Computed values

At the PBEsol0 level, Ta3SbO10 (Amm2, orthorhombic) shows a theoretical minimum direct band gap of 5.476 eV.

At the PBE+SOC level, intermetallic Na2CdPb (F-43m, cubic) shows a DOS within ~0.2 eV of E_F of 0.177 states/eV per atom and an average Fermi velocity of 5.485 10⁵ m/s.